DFT results

Calculations on antipolar Pbca-ZrO2 with 6.25% of the host cations replaced by potassium and 4.69% of the oxygen sites left vacant to compensate (no applied stress, one SQS realization with cell contents Zr30K2O61) with r²SCAN (remark: not checked against measurements; a more distorted form of the stress-free polar phase is lower) yield an energy referenced to the polar Pca21 structure of -20.8 meV per formula unit.
With HSE, we obtain for N-for-Si substitution near the Si4O5N2/Si(001) interface (2.1 Å from interface 1 on the Si side) (remark: one site in one model; shallow levels aren't counted; includes a wider rearrangement of the stack) a charge state of lowest formation energy with E_F at the silicon valence band edge of 1 e and a stable charge state at the Si CBM of 0.00 e.
Calculations on an O atom (bonded to 3 In and 1 Zn; 3.63 Å from the defect) at an O vacancy with one H 3.4 Å away (charge -1; as H on metal; the missing O was bonded to 1 In, 1 Ga and 2 Zn; the metals nearest to the vacant site are In at 1.4 Å, In at 2.1 Å, In at 2.1 Å, Zn at 3.0 Å and Ga at 3.4 Å) in amorphous In-Ga-Zn oxide (In:Ga:Zn = 4:2:3) with r²SCAN (remark: such values missed their lab check; a learned potential made the glass; metals trap two of the electrons, and in HSE06 such forms are almost never as stable as charge +1) yield a C_Q(¹⁷O) of -2.39 MHz and a quadrupolar asymmetry of 0.47.
With ωB97M-V/C-PCM//B3LYP-D4, we obtain for the splitting of Si(OSiH3)3-OSiH3 (model cluster for SiO2) at its Si–O bond by aqueous HF with two etchant molecules taking part (associative reaction path, 1 M etchant as a preformed complex, 3 added explicit waters) (remark: this method missed its lab check; the change with temperature is unreliable) a log10 of the pseudo-first-order Eyring rate constant per bond in s⁻¹ at 80 °C and 1 mol/L preassociated etchant of -0.5.
With ωB97M-V//ωB97X-D3(BJ), we obtain for gaseous SiF2(hmds) (name: (bis(trimethylsilyl)amido)difluorosilicon) (remark: not checked against measurements) an AIE (cation rearranges) of 5.23 eV.
With B3LYP-D4/C-PCM, we obtain for the second intermediate in the aqueous cleavage of the In-O bond of InF2(H2O)-OIn(OH)2(H2O) (a cluster model of In2O3) by H2O2 (keeping its O-O bond) (3 further explicit waters, etchant at 1 mol/L, a path on which the metal first binds the new group; at this point: with the bond whole and a new group other than water on the metal) an In–O distance to the leaving group of 2.165 Å.
Calculations on wurtzite BeO with Zn on 25% of the cation sites (stress-free, one quasi-random Be36Zn12O48 cell, single domain) with GGA-PBEsol (remark: not checked against measurements) yield an e33 of 0.62 C m⁻², an e31 of -0.36 C m⁻², an e15 of -0.20 C m⁻² and a piezoelectric modulus e31,f of a laterally clamped film of -0.54 C m⁻².
Calculations on the gas-phase dissociative ionization e⁻ + GaMe2(iPr-amd) → GaMe(iPr-amd)⁺ + CH3 + 2 e⁻ (iPr-amd: N,N'-diisopropylacetamidinato) with ωB97M-V//ωB97X-D3(BJ) (remark: not checked against measurements) yield a thermochemical threshold at 0 K of 8.32 eV.
Calculations on intermediate 2 of the aqueous VO(OH)2-OVO(OH)2 + HF reaction (V-O bond breaking, cluster model of V2O5) (3 further explicit waters, etchant at 1 mol/L, a path on which the metal first binds the new group; at this point: with the bond whole and a new group other than water on the metal) with B3LYP-D4/C-PCM yield a V–O distance to the leaving group of 1.851 Å, a V–F bond distance (new bond) of 1.809 Å and an angle subtended at the central atom by the added group and the leaving group of 108 deg.
Calculations on a Zn atom (bonded to 4 O at 1.92 to 2.44 Å) in amorphous ternary oxide containing indium and zinc in a mole ratio of 1 to 5 (undefected host, quenched structure no. 3) with r2SCAN with semicore states (remark: such values missed their lab check; a learned potential made the glass) yield a C_Q(⁶⁷Zn) of 43.2 MHz.
Calculations on vacancy-assisted Os migration in zirconium boride (#191) (substitutional on the Zr site, paired with V_Zr) with RPBE on r2SCAN geometries (remark: the same calculation in r2SCAN missed its lab check; may not be converged with the cell's size) yield an activation energy for diffusion with a frozen-in vacancy concentration of 4.25 eV.
Calculations on the association complex formed by In(CH3)2F and Al(CH3)3 in the gas phase before they exchange ligands to yield In(CH3)3 and Al(CH3)2F (multiplicity: singlet) with ωB97X-D3(BJ) yield a r_In–F (bond cleaved in the reaction) of 1.98 Å, an In-F Mayer bond order (bond broken by the reaction) of 0.78, a r_Al–C (bond cleaved in the reaction) of 2.17 Å, an Al-C Mayer bond order (bond broken by the reaction) of 0.59, a r(In–C) for the bond made in the reaction of 2.31 Å and a Mayer bond order of the In–C bond formed in the reaction of 0.52.
Calculations on an O atom (bonded to 1 In and 2 Ga; to 2 In and 2 Ga without the defect; 3.04 Å from the defect) at an O vacancy holding two H (charge 0; as two H on metals; the missing O was bonded to 3 In and 1 Zn; nearest metals In at 2.2 Å, Zn at 2.2 Å, In at 2.3 Å, In at 2.5 Å and Ga at 3.2 Å) in a-In–Ga–Zn–O with cation ratio In:Ga:Zn = 4:1:1 with HSE06 on r2SCAN geometries (remark: such values missed their lab check; a learned potential made the glass) yield a C_Q(¹⁷O) of 5.40 MHz.
Calculations on a metal with a share of the trapped electrons at interstitial H (charge -1; with two electrons trapped on metals) in a-In–Ga–Zn–O with cation ratio In:Ga:Zn = 1:2:1 with HSE06 ΔSCF on r2SCAN geometries (remark: not checked against measurements; a learned potential made the glass; without the cell's charged background, about 0.2 eV higher per unit of positive charge; some sites may ionize in a larger cell; most sites include a lasting rearrangement of the glass; most sites are probably less stable than at charge +1) yield an average Ga 2p chemical shift at 17 gallium sites from the mean gallium binding energy in the defect-free film of -0.51 eV, a Ga 2p BE shift vs. the defect-free film's Ga mean (lowest of 17 Ga sites) of -1.23 eV, a Ga 2p core-level shift (CLS) from the mean Ga 2p BE of the defect-free film, maximum across the 17 sites that are Ga of 0.00 eV, an average In 3d chemical shift at 27 indium sites from the mean indium binding energy in the defect-free film of -0.47 eV, an In 3d BE shift vs. the defect-free film's In mean (lowest of 27 In sites) of -1.04 eV and an In 3d core-level shift (CLS) from the mean In 3d BE of the defect-free film, maximum across the 27 sites that are In of 0.34 eV.
With r2SCAN+rVV10, we obtain for the band of the bend of GeH bonded to Ge and two Si (2 modes per cell) at the reacting site after the step SiH2* → SiH* + H* (bridging neighbouring atoms of two dimers in one row (Ge and Ge)) on Si(001)-(2×1) with its outermost layer of Ge, otherwise bare (simulation cell of 2.4 nm²) (remark: the product may have lower forms) a harmonic vibrational frequency (intensity-weighted average) of 569 1/cm and a harmonic frequency with H replaced by D of 407 1/cm.
With r2SCAN ΔSCF on HSE06 geometries, we obtain for a Ga atom (bonded to 1 H at 1.64 Å and 3 N at 1.94 to 1.97 Å; bonded to the added H; 0.9 Å into the GaN from the interface at the Ga face (0001) of GaN) at an O vacancy with added 2 H (charge 0; 0.7 Å into the amorphous Al2O3 from the interface at the Ga face (0001) of GaN) in a stack of Al2O3-covered GaN(0001) (remark: atoms' shifts narrowly missed their lab check; one small model of the interface; the glass has partly ordered) a XPS binding-energy shift of Ga 2p from the same atom's defect-free value of 0.04 eV.
With ωB97X-V, we obtain for the reactant-side complex (gas-phase oxidative addition, Ru(CO)3 + SiHCl3 → RuH(SiCl3)(CO)3) (multiplicity: singlet) a r_Si–H (bond cleaved in the reaction) of 1.46 Å, a Si-H Mayer bond order (bond broken by the reaction) of 0.95, a r(Ru–Si) for the bond made in the reaction of 3.07 Å, a Mayer bond order of the Ru–Si bond formed in the reaction of 0.09, a r(Ru–H) for the bond made in the reaction of 3.44 Å and a Mayer bond order of the Ru–H bond formed in the reaction of 0.00.
With GGA-PBEsol, we obtain for germanium monotelluride (#160) (polar rhombohedral structure, shear on the (01-1-1) plane along [10-11], other stress components relaxed) (remark: not checked against measurements; the functionals may not fail in the same way; the crystal gives way abruptly) a γ_eng at τ_peak of 1.4 %.
Calculations on an O atom (of a hydroxyl; neighbours Zn at 1.96 Å (which has 5 O), Zn at 2.08 Å (4 O); H at 0.970 Å; 0.97 Å from the defect) at interstitial H (charge -1; as a hydroxyl; nearest metals Ga at 2.5 Å, Zn at 2.6 Å, Zn at 2.8 Å, Zn at 2.8 Å and Ga at 3.1 Å) in amorphous Ga-Zn oxide (Ga:Zn = 1:1) with LAK ΔSCF on r2SCAN geometries (remark: a learned potential made the glass; metals trap two of the electrons; includes a lasting rearrangement of the glass; without the cell's charged background, about 0.2 eV higher per unit of positive charge) yield an E_B(O 1s) − ⟨E_B(O 1s, defect-free film)⟩ of 0.16 eV.
Calculations on the band of the Si-O stretch of OH bonded to Si (mixed with the bend of OH bonded to Si; the lower in wavenumber of 2 such; 2 modes per cell) at the reacting site after the step O-SiH2I* + H2O → O-SiH2(OH)* + HI (earlier: SiH2I2 binds at O-H and loses I as HI) on hydroxylated α-cristobalite SiO2(101) (single silanols, 4.9 OH/nm²) (simulation cell of 1.6 nm²) with r2SCAN+rVV10 (remark: the product may have lower forms) yield a mean length of the bonds involved in the stretch of 1.639 Å, a bond-projected interatomic force constant in Cartesian coordinates of 25.7 eV/Å² and a relative contribution of the named vibration to the band of 69 %.
With r²SCAN, we obtain for Al substituting for Si at the (114)[1-10] symmetric tilt grain boundary in C11b MoSi2 (substituting for Si 0.2 Å from the boundary plane, one solute atom per 0.81 nm²) (remark: not checked against measurements) a segregation energy relative to a substitutional site in bulk MoSi2 (negative = favorable segregation) of 0.10 eV.
With PBEsol on HSE06 geometries, we obtain for Ag on Zn's site next to N on O's site in wurtzite ZnO (P63mc) (charge 0, spin 1, about C1 symmetry, nucleus: N with 3 Zn at 1.97 to 2.08 Å and 1 Ag at 2.02 Å, part of the defect and with the most spin) (remark: the ground state is unsure) an isotropic hyperfine parameter A_iso of ¹⁴N of 11.3 MHz, a dipolar hyperfine coupling T of ¹⁴N (A∥ = A_iso + 2T) of -9.37 MHz, a ¹⁴N NQCC of -3.24 MHz and a spin-up minus spin-down electron count in the atom's Voronoi cell of 0.774 electrons.
With RPBE, we obtain for a single Na adatom on Au(100) (remark: the same calculation in r2SCAN+rVV10 missed its lab check on barriers) a hopping barrier along the easiest diffusion direction of 0.190 eV and an energy barrier for the exchange mechanism with a surface atom of 0.438 eV.
Calculations on 4H-SiC:Pb (P63mc, [Pb] = 1.3×10²¹ cm⁻³, 2.78% of Si sites) (charge-neutral periodic doping, hexagonal site bonded to 4 carbon atoms, cell fixed to the undoped r2SCAN lattice, dopant site symmetry 3m, no spin-orbit interaction) with HSE06 on r2SCAN geometries (remark: not checked against measurements; another form is close in energy, and other methods may prefer it) yield a doping-induced valence band edge shift (aligned at the host cores) of 0.087 eV, a valence-band-edge spectral weight after doping of 78 %, a Pb contribution to the valence band maximum of 6.3 %, a doping-induced conduction band edge shift (aligned at the host cores) of 0.040 eV, an unfolded weight at the conduction band edge E_c of 97 % and a Pb character of the CBM of 1.7 %.
Calculations on calcium and tantalum co-doped Hf0.5Zr0.5O2, monoclinic P21/c polymorph, 3.12% and 6.25% of cation sites respectively (no applied stress, one SQS realization with cell contents Zr15Hf14Ta2CaO64) with GGA-PBEsol (remark: not checked against measurements) yield a minimum pseudocubic lattice parameter of 5.110 Å, a second-longest pseudocubic lattice parameter of 5.194 Å and a pseudocubic long-axis length of 5.281 Å.
With r2SCAN+rVV10, we obtain for an m-HfO2 (-111) slab in vacuum (P21/c, 6 cation layers) (bare surfaces, 1 Y_Hf paired with 1 H_i per 44 Å² of cell area, dopants in the surface cation layer) (remark: not checked against measurements) an average bond-vector distortion on doping, cation layer 1 counted from the dopant side of 0.21 Å, an average bond-vector distortion on doping, cation layer 2 counted from the dopant side of 0.05 Å, an average bond-vector distortion on doping, cation layer 3 counted from the dopant side of 0.01 Å, an average bond-vector distortion on doping, cation layer 4 counted from the dopant side of 0.00 Å, an average bond-vector distortion on doping, cation layer 5 counted from the dopant side of 0.00 Å and an average bond-vector distortion on doping, cation layer 6 counted from the dopant side of 0.00 Å.
Calculations on an O atom (bonded to 4 In at 2.10 to 2.26 Å) in amorphous In2O3 (defect-free, quenched sample 5) with r2SCAN with semicore states (remark: such values missed their lab check; a learned potential made the glass) yield a C_Q(¹⁷O) of -1.20 MHz.
With r2SCAN+rVV10//rev-vdW-DF2, we obtain for the step in which adsorbed CHCHO and adsorbed O react to give adsorbed CHCO and adsorbed OH on Rh(100) (remark: not checked against measurements) a reaction energy at infinite separation of the adsorbed species of -0.06 eV.
With DD-PBE0 on HSE06 geometries, we obtain for a nearest-neighbor V(O)–Al(Y) pair in cubic yttrium(III) oxide (#206) (charge +1, spin 1/2, on the Y site with 6 O at a mean 2.28 Å, about C1 symmetry, nucleus: Y with 5 O at 2.20 to 2.34 Å, 4.1 Å from the atom with the most spin) a spin-up minus spin-down electron count in the atom's Voronoi cell of 0.217 electrons.
With r²SCAN, we obtain for Ta on the Al site at the coincidence interface between RuAl(110) and O-terminated α-quartz SiO2(0001) (one solute per 1.26 nm² of interface, lattice-matched at 10:6 surface cells with a 0° twist, mismatch strain of 1.1% and -1% taken up by SiO2) (remark: not checked against measurements; an idealized interface, with no sites tried inside the SiO2; the partner has distorted; may not be fully relaxed; the host has moments that may be an artifact; the interface was relaxed in a higher electronic state; the conductor would break within itself first; the fracture surfaces are metastable; the bare oxygen-rich face may have a lower form) a free-surface segregation energy (substitutional, bulk RuAl reference, solute on the RuAl fracture face, negative = binding) of 0.56 eV.
With r²SCAN, we obtain for a nearest-neighbor Ga(Zr)–C(O) pair in monoclinic zirconium oxide (charge -3, on the O site with 4 Zr at 2.15 to 2.27 Å, atom: Zr with 6 O at 2.07 to 2.31 Å and 1 C at 2.18 Å, 2.2 Å from the defect) a ground-state Bader charge of Zr of 2.50 e and a Zr Bader charge variation ΔQ with respect to the perfect lattice of -0.17 e.
With rev-vdW-DF2, we obtain for the band of the skeletal bend at Si bonded to Cl, two O and Si (mixed with the symmetric Si-Cl stretch of Cl bonded to Si; one mode per cell) at the reacting site after the step O-Si(SiCl3)Cl2* + H2O → O-Si(SiCl3)Cl(OH)* + HCl (earlier: Si2Cl6 binds at O-H and loses Cl as HCl; SiCl3 = trichlorosilyl) on amorphous InGaZnO4 with 6.9 OH/nm² (simulation cell of 1.2 nm²) (remark: not checked against measurements; one small patch, and a learned potential made the glass; the product may have lower forms) an infrared intensity I_⊥ (per cell, field perpendicular to the surface plane) of 6.8 km/mol.